Ag2CuAl4 in Imm2, no. 44; PET-OMat-S (machine-learned potential); wavenumber of the lowest-lying optical phonon at the Brillouin zone centre (negative if imaginary) 51.12 cm-1